DFT results

In the lab, Mn0.75Zn0.25F2 (alloy, rutile, P42/mnm) shows a Curie-Weiss temperature of -76.5 K (Curie-Weiss fit 76-295 K, magnetic susceptibility). r²SCAN+U predicts that ZnMn3F8 (zinc manganese fluoride) (C222, orthorhombic) has a θCW of -18 K.
DFT-HSE06 gives KYGeSe3 (P2_1/m, monoclinic) a theoretical Eg of 1.5 eV.
DFT-r2SCAN gives Zr2TiNi3PdAs4 (Pm, monoclinic) a number of 4d electrons per zirconium atom in filled states of 3.1, an EF-referenced center of mass of the occupied Zr 4d partial DOS of -3.00 eV, a number of 3d electrons per titanium atom in filled states of 3.0, an EF-referenced center of mass of the occupied Ti 3d partial DOS of -2.34 eV, a number of 3d electrons per nickel atom in filled states of 8.9 and an EF-referenced center of mass of the occupied Ni 3d partial DOS of -2.18 eV.
DFT-r2SCAN gives intermetallic NiRuIr (Ama2, orthorhombic) a theoretical Eg of 0.0 eV.
DFT-r2SCAN predicts that La2Rh2PtSi3 (lanthanum rhodium platinum silicide) (Amm2, orthorhombic) has an elastic modulus c11 of 225 GPa, an elastic modulus c12 of 97.9 GPa, an elastic modulus c13 of 104 GPa, an elastic modulus c22 of 206 GPa, an elastic modulus c23 of 89.2 GPa and an elastic modulus c33 of 213 GPa.
DFT-r2SCAN gives intermetallic YCu5Al7 (Imm2, orthorhombic) a volume-normalized absorption cross section of a small nanosphere in water (400–700 nm) of 9.8 μm²/μm³ and a volume-normalized absorption cross section of a small nanosphere in water (700–1350 nm) of 4.3 μm²/μm³.
DFT-HSE06 gives CaFe2Cl8 (calcium iron chloride) (C2/c, monoclinic) a largest magnitude of the magnetisation integrated over one Fe-centred atomic sphere of 3.91 Bohr magnetons and a largest magnitude of the magnetisation integrated over one Cl-centred atomic sphere of 0.19 Bohr magnetons.
DFT-r2SCAN gives intermetallic CaRh4In8 (I4/mmm, tetragonal) a Re εr at 633 nm wavelength of -2.3 and an imaginary permittivity ε″ at 633 nm of 11.
DFT-r2SCAN predicts that ScIrGaAl4 (P4/mmm) has an average Sc Bader charge of 1.36 e, an average Ir Bader charge of -5.32 e, an average Ga Bader charge of -1.38 e and an average Al Bader charge of 1.34 e.
DFT-r2SCAN predicts that NaAg3F4 (Pmmn) has a density of states effective mass for electrons of 0.57 m₀, a Nc at 300 K of 1.1e+19 cm^-3, an energy distance from the lowest conduction band to the next of 2.44 eV, a hole effective mass mp* of 2.4 m₀, a hole density-of-states effective mass of 8.2 m₀ and a Nv at 300 K of 5.9e+20 cm^-3.
r²SCAN with spin–orbit coupling gives NaGaHfBr6 (P-31c) an Eg (r2SCAN+SOC) of 2.26 eV.
r²SCAN with spin–orbit coupling gives intermetallic Zr2FeIr (Fm-3m, cubic) a local orbital moment on Zr for spin quantisation along the a axis of -0.021 Bohr magnetons, a local orbital moment on Fe for spin quantisation along the a axis of 0.013 Bohr magnetons and a local orbital moment on Ir for spin quantisation along the a axis of 0.031 Bohr magnetons.
DFT-r2SCAN gives VRhPt6 (P4/mmm) a maximum ρλ over the transport axes of 12.5 ×10⁻¹⁶ Ω m².
r²SCAN with spin–orbit coupling gives Ag2MgP2S6 (C2/c, monoclinic) a valence-band spin splitting of 0.00 meV, a VB spin-splitting coefficient α of 0.00 eV Å, a conduction-band spin splitting of 0.00 meV and a conduction-band spin-splitting coefficient α of 0.00 eV Å.
r²SCAN+U predicts that K2ScU3O11 (potassium scandium uranium oxide) (C2/c, monoclinic) has a ⟨V_Bader⟩(K) of 19.1 Å³, a ⟨V_Bader⟩(Sc) of 8.7 Å³, a ⟨V_Bader⟩(U) of 14.3 Å³ and a ⟨V_Bader⟩(O) of 14.5 Å³.
DFT-r2SCAN predicts that CeNiSnH (cerium nickel tin hydride) (Pnma, orthorhombic) has an elastic modulus c11 of 140 GPa, an elastic modulus c12 of 47.5 GPa, an elastic modulus c13 of 40.9 GPa, an elastic modulus c22 of 163 GPa, an elastic modulus c23 of 65.3 GPa and an elastic modulus c33 of 115 GPa.
r²SCAN+U predicts that AgNi2RuO6 (silver nickel ruthenium oxide) (R3, rhombohedral) has a Pugh's ratio B/G of 2.50, a longitudinal acoustic velocity of 6.31 km/s, a transverse sound velocity of 3.22 km/s, a mean sound speed of 3.61 km/s, a ΘD of 488 K and a lower limit of lattice thermal conductivity of 1.5 W/(m K).
DFT-r2SCAN gives intermetallic Mn2Pd9Ag (P4/mmm, tetragonal) a maximum integrated spin magnetization within an atomic sphere of 4.18 Bohr magnetons.
r²SCAN+rVV10 predicts that Cs2SiTe4 (C2/m, monoclinic) has an electron effective mass m* of 0.89 m₀.
r²SCAN+rVV10 shifted to the HSE06 gap gives Ac2NpN2Te2 (C2/m, monoclinic) a theoretical optical absorption onset relative to Eg of 0.00 eV, an absorption threshold for vertical transitions at α = 10 μm⁻¹ of 1.11 eV and a η_max of an ideal 0.5 μm thick solar cell (direct transitions only) of 30.8 %.
DFT-HSE06 gives C17H13N (C2/c, monoclinic) a theoretical minimum direct band gap of 4.07 eV and a theoretical SOC-corrected band gap of 4.07 eV.
DFT-r2SCAN gives Hf2Pd2GaBi (I-42d) an electron effective mass m* of 0.55 m₀.
DFT-r2SCAN gives CdThMo3O12 (P63/m) a number of 4d electrons per cadmium atom in filled states of 9.9, a mean energy of the filled cadmium 4d states measured from the valence band edge of -6.03 eV, a number of 6d electrons per thorium atom in filled states of 1.3, a mean energy of the filled thorium 6d states measured from the valence band edge of -3.21 eV, a number of 5f electrons per thorium atom in filled states of 0.5 and a mean energy of the filled thorium 5f states measured from the valence band edge of -2.04 eV.
DFT-r2SCAN predicts that intermetallic NbPd6Au (P4/mmm, tetragonal) has a reflection dip wavelength λ_dip of 440 nm and a reflectivity at the bottom of the spectral dip of 61 %.